Task: estimate the rVV10 result for the Ge_{Si}^× defect (site 3 of 3) in Ge12Si3Sn [No. 6] (32-atom cell, from the pure elements) (remark: doubtful: it includes the strain energy of another functional's geometry).
Answer: E_form 0.0 eV

Q: What does DFT-HSE06 give for the Sc_{Y}^× defect in O4Sc2Y [No. 63] (42-atom cell, from the pure elements) (remark: doubtful: it includes the strain energy of another functional's geometry)?
A: The E_form is 0.3 eV.

Q: What does DFT-HSE06 give for the Zn_{Bi}^× defect in BiGaZn [No. 216] (24-atom cell, from the pure elements) (remark: doubtful: it includes the strain energy of another functional's geometry)?
A: The E_form is 0.9 eV.

Task: estimate the SevenNet-0 (machine-learned potential) result for a neutral Al vacancy in Ga2AlBAs4 [R3m] (72-atom cell, from the pure elements).
Answer: E_form 1.6 eV

Task: estimate the SG4 result for a neutral Ca vacancy in CaLaSe2 [I41/amd] (32-atom cell, from the pure elements) (remark: doubtful: it includes the strain energy of another functional's geometry).
Answer: E_form 2.1 eV

Task: estimate the DFT-PBEsol result for the Mo_{Ta}^× defect in Co4MoPt2Ta [No. 38] (32-atom cell, from the pure elements).
Answer: E_form 1.2 eV

Task: estimate the MACE-MPA-0 (machine-learned potential) result for the Cu_{La}^× defect in Cu3Ge4La2Pd [No. 115] (30-atom cell, from the pure elements).
Answer: E_form 4.3 eV

Q: What does DFT-HSE06 give for a neutral Zr vacancy (site 2 of 2) in Zr6GaAl [P-6m2] (24-atom cell, from the pure elements) (remark: doubtful: it includes the strain energy of another functional's geometry)?
A: The E_form is 2.0 eV.

Q: What does DFT-HSE06 give for the Vac_{Cu}^× defect in Al2CuNb [No. 123] (32-atom cell, from the pure elements) (remark: doubtful: it includes the strain energy of another functional's geometry)?
A: The E_form is 1.8 eV.

Task: estimate the DFT-r2SCAN result for the Vac_{Co}^× defect (site 3 of 4) in Co8MoNb2Ta [No. 8] (36-atom cell, from the pure elements).
Answer: E_form 2.1 eV

Q: What does MACE-MPA-0 (machine-learned potential) give for a neutral Au vacancy (next to 4 Ag and 8 Au) in Au3Ag [Cmmm] (32-atom cell, Au-rich)?
A: The E_form is 0.6 eV.

Q: What does DFT-r2SCAN give for the Al_{As}^× defect (next to 2 Al and 2 In) in AlAsIn2Sb2 [No. 6] (24-atom cell, from the pure elements) (remark: doubtful)?
A: The E_form is 2.4 eV.